Formula	Space group	Case	Functional	Remark	Lowest Γ-point phonon frequency excluding acoustic modes (imaginary reported as negative) [cm-1]
ordered InP$_{0.5}$Sb$_{0.5}$	P-4m2	-	LDA	-	48.12
monoclinic InSe	C2/m	-	PET-OMat-S+D3(BJ) (machine-learned potential)	-	40.52
PdNiSi$_{4}$	R-3m	-	PET-OMat-S (machine-learned potential)	doubtful: it relaxed to a cell whose proportions differ from the given one's by over 8%	60.06
ordered AlAs$_{0.5}$Sb$_{0.5}$	R3m	+2.4% biaxial strain in the (10-10) plane	GGA-PBEsol	-	58.69
ordered Hf$_{0.5}$Ti$_{0.5}$WO$_{4}$	Cmm2	-	PET-OMAD-S (machine-learned potential)	-	107.8
YAlN2	R-3m	-	PET-MAD-S 1.6 (machine-learned potential)	-	177.5
GeTaCSn	Pmm2	-	MACE-MPA-0 (machine-learned potential)	doubtful: it relaxed to a cell whose proportions differ from the given one's by over 8%	40.13
CTiO4	F-43m	-	MACE-MPA-0 (machine-learned potential)	-	-107.5
ordered AlP$_{0.5}$Sb$_{0.5}$	R3m	+3.6% shear strain between [1-100] and [11-20]	GGA-PBE	-	72.18
LuInN$_{2}$	P4/mmm	-	GGA-PBE	-	102.8
Li4Rh2CdPb	R3m	-	MACE-MPA-0 (machine-learned potential)	-	47.98
Ga$_{2}$AlPAs$_{2}$	I-4m2	-	GGA-PBE	-	80.18